{"formula": "FePdSb4", "sg": "P2/m", "xc": "r²SCAN+rVV10", "shear modulus [GPa]": 53, "Young's modulus E [GPa]": 134}
{"formula": "VMn3C", "sg": "Pm-3m", "xc": "DFT (r2SCAN)", "shear modulus [GPa]": 58, "Young's modulus E [GPa]": 148}